First-principles data

At the GW (G0W0 from r²SCAN) level, ZnBeGe2Sb3P in P1 shows a computed smallest direct gap of 1.060 eV.

According to TASK, PdGeS4 in C2/m has a mean electron effective mass of 0.54 m_e.

At the PBEsol+DMFT level, NaMoTl2F6 in Fm-3m (+2% biaxial strain in the (111) plane, other dimensions held) shows a largest lasting moment of a d shell in the paramagnet of 2.864 μB and a largest instantaneous moment of a d shell of 2.959 μB.

According to DFT (r2SCAN), VCaB4 in P6/mmm has a volume of 9.6 Å³/atom.

At the HSE06+D3(BJ) level, SnGeAs2Se2 in Pnna shows a computed band gap of 2.10 eV.

According to DFT-PBEsol, Zn2MgSrF8 in Cmmm ((001)-plane biaxial strain: +0.8%) has a computed band gap of 4.73 eV.

At the DFT (LDA) level, Cu2NiSr in R3m shows a lowest optical phonon at the zone centre (negative if imaginary) of 73.24 cm⁻¹.

According to PET-OMat-S (machine-learned potential), RhCoTa in C2/m ((001)-plane biaxial strain: -0.5%) has a lowest optical phonon at the zone centre (negative if imaginary) of 103.2 cm⁻¹.

At the PET-OMat-S (machine-learned potential) level, AlGa3N3Sb in Cm (+2.4% equibiaxial strain in (001), other strain components zero) (remark: without LO-TO splitting) shows a highest zone-center phonon frequency of 538 cm-1.

According to PET-OMAD-S (machine-learned potential), MAX-phase InZr2N (+2% equibiaxial strain in (11-20), other strain components zero) has a lowest optical phonon at the zone centre (negative if imaginary) of 57.24 cm⁻¹.

According to DFT-PBEsol, TaLi7O6 in R3 ((11-20)-plane biaxial strain: -1.5%) (remark: without LO-TO splitting) has a highest zone-center phonon frequency of 754 cm-1.

At the r²SCAN+D3(BJ) level, InK2Br5 in C2 shows a mean electron effective mass of 0.59 m_e.